Co2LaGeSi (I4mm, no. 107) / PBEsol / average DOS within approximately ±0.2 eV of the Fermi level: 0.842 states/eV per atom
PdAg3 (P-6m2) / LDA / average DOS within approximately ±0.2 eV of the Fermi level: 0.361 states/eV per atom / mean Fermi speed: 8.740 10⁵ m/s / arithmetic mean of the Voigt and Reuss shear moduli: 48.45 GPa / Hill Young's modulus EH: 131.9 GPa / elastic tensor component C11: 241.6 GPa / elastic tensor component C12: 139.2 GPa
TaTiS3Te (P3m1, no. 156) / PBE+D3(BJ) / average DOS within approximately ±0.2 eV of the Fermi level: 0.746 states/eV per atom
NiAs-type PtSb / PBEsol / average DOS within approximately ±0.2 eV of the Fermi level: 0.457 states/eV per atom / mean Fermi speed: 7.564 10⁵ m/s / melting point: 1233 K [lab value: melting point 1319 K (incongruent)]
CuNiCo (Imm2, no. 44) / PBE / average DOS within approximately ±0.2 eV of the Fermi level: 1.149 states/eV per atom / mean Fermi speed: 2.381 10⁵ m/s / spin polarization near EF: -73.21 % / maximum site-projected spin moment: 1.689 μ_B
Cu2Al3Ru (P4mm, no. 99), at 1.5 GPa / PBEsol / average DOS within approximately ±0.2 eV of the Fermi level: 0.566 states/eV per atom
nickeline (NiAs) (P63/mmc), +2% biaxial strain in the (10-10) plane, other dimensions held / PW91 / average DOS within approximately ±0.2 eV of the Fermi level: 0.586 states/eV per atom / mean Fermi speed: 5.338 10⁵ m/s
WPb2 (P6222) / PBEsol / average DOS within approximately ±0.2 eV of the Fermi level: 0.627 states/eV per atom
TiNiCdTe4, sheet / PBE / average DOS within approximately ±0.2 eV of the Fermi level: 0.810 states/eV per atom / spin polarization near EF: -2.83 % / maximum site-projected spin moment: 0.130 μ_B
Sn2NiCu2Ag3 (Pmm2, no. 25), -2.25% (001) biaxial strain, out-of-plane dimension fixed / LDA / average DOS within approximately ±0.2 eV of the Fermi level: 0.328 states/eV per atom / energy difference ΔE with respect to the unstrained lattice: 15.30 meV/atom / mean in-plane normal stress in the tension-positive convention: -7.519 GPa
SnSeTe (P3m1), -1% biaxial strain in the (0001) plane / LDA / average DOS within approximately ±0.2 eV of the Fermi level: 0.509 states/eV per atom / mean Fermi speed: 6.940 10⁵ m/s
PtCo2FeB4 (Pm, no. 6) / PBE (remark: doubtful) / average DOS within approximately ±0.2 eV of the Fermi level: 0.237 states/eV per atom
IrSrO3 (Pm-3m, no. 221), at the lattice parameters of SrCoO3 / r2SCAN / average DOS within approximately ±0.2 eV of the Fermi level: 0.532 states/eV per atom
Ir2NiCoAl4 (Cmmm) / LDA / average DOS within approximately ±0.2 eV of the Fermi level: 0.395 states/eV per atom
TaHfC2 (P-4m2, no. 115), +2% equibiaxial strain in (100) / PBE / average DOS within approximately ±0.2 eV of the Fermi level: 0.336 states/eV per atom / mean Fermi speed: 5.865 10⁵ m/s
Ti2W3 (C2/m) / PBEsol / average DOS within approximately ±0.2 eV of the Fermi level: 1.102 states/eV per atom
ZrCu (Cm, no. 8) / r2SCAN / average DOS within approximately ±0.2 eV of the Fermi level: 0.902 states/eV per atom
Nb4CN3 (Pm-3m) / SCAN (remark: doubtful) / average DOS within approximately ±0.2 eV of the Fermi level: 0.512 states/eV per atom
HfTiSi2 (R-3m) / PBE (remark: doubtful) / average DOS within approximately ±0.2 eV of the Fermi level: 0.212 states/eV per atom
BAl3Sb4 (Pmm2), at 3 GPa / r2SCAN / average DOS within approximately ±0.2 eV of the Fermi level: 0.285 states/eV per atom
Ag (C2/m, no. 12), -1.2% equibiaxial strain in (001) / WC / average DOS within approximately ±0.2 eV of the Fermi level: 0.273 states/eV per atom / mean Fermi speed: 13.91 10⁵ m/s
A15 IrTi3, -3% equibiaxial strain in (111) / LAK / average DOS within approximately ±0.2 eV of the Fermi level: 1.117 states/eV per atom / energy difference ΔE with respect to the unstrained lattice: 11.68 meV/atom / mean in-plane normal stress in the tension-positive convention: -6.735 GPa
Ti4C3N (R-3m, no. 166) / PBEsol / average DOS within approximately ±0.2 eV of the Fermi level: 0.207 states/eV per atom
CuMnTe2 (P-3m1, no. 164), +4.5% shear deformation between [11-20] and [0001] / PBEsol / average DOS within approximately ±0.2 eV of the Fermi level: 0.495 states/eV per atom / mean Fermi speed: 4.710 10⁵ m/s / spin polarization near EF: 18.21 % / maximum site-projected spin moment: 3.719 μ_B
ScBe5 (P6/mmm, no. 191) / PBE / average DOS within approximately ±0.2 eV of the Fermi level: 0.258 states/eV per atom
ordered CGe0.5Si0.5 (C2/m, no. 12), at 6 GPa / GFN1-xTB (tight binding) / average DOS within approximately ±0.2 eV of the Fermi level: 0.192 states/eV per atom
PdAuSn8 (C222), +3% biaxial strain in the (100) plane, other dimensions held / WC (remark: doubtful) / average DOS within approximately ±0.2 eV of the Fermi level: 0.445 states/eV per atom
GaCuTe2 (C2/m, no. 12), at the lattice parameters of CuInTe2 / PBE / average DOS within approximately ±0.2 eV of the Fermi level: 0.701 states/eV per atom / mean Fermi speed: 5.759 10⁵ m/s
HfTi2CN2 (Imm2, no. 44), ε_[100] = +1%, uniaxial / PBEsol / average DOS within approximately ±0.2 eV of the Fermi level: 0.363 states/eV per atom / energy difference ΔE with respect to the unstrained lattice: 1.396 meV/atom / uniaxial tensile stress (negative in compression): 4.483 GPa
Ni2MnGa (I4/mmm), +3% uniaxial strain along [100], other dimensions held / PBEsol / average DOS within approximately ±0.2 eV of the Fermi level: 0.488 states/eV per atom / mean Fermi speed: 4.339 10⁵ m/s / spin polarization near EF: -0.15 % / maximum site-projected spin moment: 3.180 μ_B / energy difference ΔE with respect to the unstrained lattice: 8.055 meV/atom / uniaxial tensile stress (negative in compression): 7.054 GPa [lab value: unstrained Ni2MnGa (L2_1, Fm-3m): ordered moment 2.74 μB (for Mn, extrapolated to 0 K, polarised neutron scattering)]
Nb2TiCN2 (P3m1, no. 156) / AM05 / average DOS within approximately ±0.2 eV of the Fermi level: 0.456 states/eV per atom
WZrS4 (P2/m, no. 10) / optB88-vdW / average DOS within approximately ±0.2 eV of the Fermi level: 0.594 states/eV per atom